Compound; System; Functional; Remark; Electron barrier height for polarization directed away from the interface [eV]; Φ_n (P pointing toward the interface) [eV]; Schottky barrier for holes Φ_Bp (P away from the contact) [eV]; Hole Schottky barrier height with polarization pointing toward the interface [eV]
a shorted capacitor of wurtzite Ga0.67Sc0.33N (0001) between Si-ended NiSi2(111) electrodes; 8 cation planes thick, ordered alloy with zigzag chains of the rarer cation, fluorite-type NiSi2 strained to fit the film, abrupt single-domain model; RPBE on r²SCAN+rVV10 geometries; the same calculation in HSE06 missed its lab check; 1.63; 1.56; 1.55; 1.62
(001)-oriented polar orthorhombic Hf0.5Zr0.5O2 (space group Pca2_1) between short-circuited (0001)-oriented titanium electrodes; 8 cation monolayers, chemically ordered, hcp Ti epitaxially strained to the ferroelectric, atomically sharp interfaces, monodomain, P referenced to the Fm-3m fluorite phase; HSE06 band edges on the r²SCAN+rVV10 line-up; "this method missed its lab check; the film became distorted at an interface"; 1.36; 0.87; 4.37; 4.87
a shorted capacitor of polar (Pca21) Hf0.5Zr0.5O2 (111) between Ir(111) electrodes; 6 cation planes thick, ordered alloy, fcc Ir strained to fit the film, abrupt single-domain model, polarization counted from cubic fluorite, with 1/2 H added for each outermost cation at its top interface, polarized toward the top interface; TASK on r²SCAN+rVV10 geometries; the same calculation in HSE06 missed its lab check; 2.53; 2.44; 2.80; 2.90
short-circuited capacitor of tetragonal P4mm BaTiO3 (001) between a SrO-terminated SrRuO3(001) bottom electrode and a Pd(001) top electrode; TiO2-ended film 17 cation planes thick, cubic perovskite SrRuO3 and fcc Pd in-plane matched to the film, abrupt single-domain, down-polarized state reached by spontaneous switching from up; LDA on r²SCAN+rVV10 geometries; "the same calculation in HSE06 missed its lab check; sensitive to spin; a band edge is near the Fermi level in r2SCAN+rVV10, so carriers may spill into the film"; 0.34; -0.01; 1.44; 1.78
polar tetragonal (P4mm) PbTiO3(001) slab between the (001) faces of two short-circuited chromium electrodes; 16 cation planes thick, ending in TiO2 below and PbO above, bcc Cr strained to fit the film, abrupt single-domain model, polarized toward the top interface; PBEsol with a finer k-mesh on r²SCAN+rVV10 geometries; "the same calculation in HSE06 missed its lab check; carriers spilled into the film in r2SCAN+rVV10, so barriers and fields reflect a pinned band edge, not the interface"; 0.27; -0.06; 1.41; 1.74
shorted FeCAP made of (001)-oriented Pca21 ZrO2 and (111)-oriented, titanium-terminated TiN electrodes; 8 cation planes thick, rock-salt TiN strained to fit the film, abrupt single-domain model, polarization counted from cubic fluorite, with 1/2 H added for each outermost cation at its top interface, polarized away from the top interface; TASK on r²SCAN+rVV10 geometries; "the same calculation in HSE06 missed its lab check; a band edge is near the Fermi level in r2SCAN+rVV10, so carriers may spill into the film; electrons in the film probably pin an interface's barrier"; 0.84; 0.17; 4.30; 4.97
a shorted capacitor of polar (Pca21) Hf0.5Zr0.5O2 (001) between N-ended TiN(111) electrodes; 8 cation planes thick, ordered alloy, rock-salt TiN strained to fit the film, abrupt single-domain model, polarization counted from cubic fluorite, with 1 O added for each outermost cation at its top interface, polarized toward the top interface; LDA on r²SCAN+rVV10 geometries; "the same calculation in HSE06 missed its lab check; an electrode reconstructed"; 1.82; 1.97; 2.16; 2.01
shorted FeCAP made of (001)-oriented Pca21 Hf0.5Zr0.5O2 and (100)-oriented, oxygen-terminated RuO2 electrodes; 8 cation planes thick, ordered alloy, rutile RuO2 strained to fit the film, abrupt single-domain model, polarization counted from cubic fluorite, with 1 O removed for each outermost cation at its top interface, polarized away from the top interface; spin-polarized r²SCAN+rVV10 on geometries relaxed without spin; "the same calculation in HSE06 missed its lab check; an electrode reconstructed; sensitive to spin"; 2.13; 1.68; 2.47; 2.92
wurtzite ZnO(0001) film sandwiched between two Ta(110) electrodes under short-circuit boundary conditions; film of 8 cation planes, bcc Ta electrodes strained to match it, single polarization domain; r²SCAN+rVV10; "the same calculation in HSE06 missed its lab check; an electrode reconstructed; an interface reacted; a band edge is near the Fermi level in r2SCAN+rVV10, so carriers may spill into the film"; -0.95; -0.32; 2.13; 1.50
a shorted capacitor of polar (Pca21) HfO2 (001) between Mo(110) electrodes; 8 cation planes thick, bcc Mo strained to fit the film, abrupt single-domain model, polarization counted from cubic fluorite, with 1/2 O added and 1/2 H added for each outermost cation at its top interface, polarized away from the top interface; TASK on r²SCAN+rVV10 geometries; the same calculation in HSE06 missed its lab check; 2.47; 2.86; 3.37; 2.99
(111)-oriented polar orthorhombic Hf0.5Zr0.5O2 (space group Pca2_1) between short-circuited (0001)-oriented ruthenium electrodes; 6 cation planes thick, ordered alloy, hcp Ru strained to fit the film, abrupt single-domain model, polarization counted from cubic fluorite, with V in place of all the outermost cations and 1/2 O added for each outermost cation at its top interface, polarized away from the top interface; LDA on r²SCAN+rVV10 geometries; "the same calculation in HSE06 missed its lab check; sensitive to spin"; 1.77; 1.73; 2.15; 2.19
TiN/Al0.86B0.14N/TiN stack in short circuit ((0001)-oriented wurtzite film, Ti-terminated (111) electrodes); single-domain film of 8 cation layers, zigzag-chain ordering of the minority cation, NaCl-type TiN coherently strained to the film; r²SCAN+rVV10; "the same calculation in HSE06 missed its lab check; an interface reacted"; 1.80; 2.30; 3.32; 2.82
a shorted capacitor of wurtzite Al0.67Sc0.33N (0001) between Mo(110) electrodes; 8 cation planes thick, ordered alloy with zigzag chains of the rarer cation, bcc Mo strained to fit the film, abrupt single-domain model, with 1 N removed and 1 O added for each outermost cation at its top interface, polarized away from the top interface; r²SCAN+rVV10; the same calculation in HSE06 missed its lab check; 0.98; 1.46; 2.42; 1.94
(001)-oriented polar orthorhombic ZrO2 (space group Pca2_1) between short-circuited (110)-oriented molybdenum electrodes; 8 cation planes thick, bcc Mo strained to fit the film, abrupt single-domain model, polarization counted from cubic fluorite, with 1/2 N added for each outermost cation at its top interface, polarized away from the top interface; RPBE on r²SCAN+rVV10 geometries; the same calculation in HSE06 missed its lab check; 1.32; 1.27; 2.63; 2.68
a shorted capacitor of polar (Pca21) Hf0.5Zr0.5O2 (001) between Si-ended CoSi2(001) electrodes; 8 cation planes thick, ordered alloy, fluorite-type CoSi2 strained to fit the film, abrupt single-domain model, polarization counted from cubic fluorite, with 1/2 O added for each outermost cation at its top interface, polarized away from the top interface; PBEsol with a finer k-mesh on r²SCAN+rVV10 geometries; "the same calculation in HSE06 missed its lab check; the electrode is strained by up to 5.1%"; 2.16; 1.46; 1.85; 2.55
polar tetragonal (P4mm) BaTiO3(001) slab between the (001) faces of two short-circuited platinum electrodes; 17 cation planes, BaO-terminated, fcc Pt strained to the film, abrupt single-domain model, Sr in place of all the outermost cations at the top interface, polarized toward the top interface; RPBE on r²SCAN+rVV10 geometries; the same calculation in HSE06 missed its lab check; 0.58; 0.46; 1.32; 1.44